First-principles data

tetragonal Cu4 Sc1 Y3 [#123] / r²SCAN / mean atomic volume: 20 Å^3/atom
tetragonal Cs4 Ir1 O5 [#79] / r²SCAN / mean atomic volume: 23 Å^3/atom
trigonal Cd1 Cl6 Ho1 Na1 [#163] / r2SCAN+rVV10 / mean atomic volume: 26 Å^3/atom
tetragonal Ge1 K2 S4 Zn1 [#82] / r2SCAN+rVV10 / mean atomic volume: 25 Å^3/atom
Pd7In3 [C2/m] / r²SCAN / mean atomic volume: 16 Å^3/atom
PdCu4Au [F-43m] / r²SCAN / mean atomic volume: 13 Å^3/atom
tetragonal Ac1 Ag1 Ge2 Li1 [#119] / r²SCAN / mean atomic volume: 22 Å^3/atom
rhombohedral Br6 Cs1 La1 Tl2 [#146] / r2SCAN+rVV10 / mean atomic volume: 41 Å^3/atom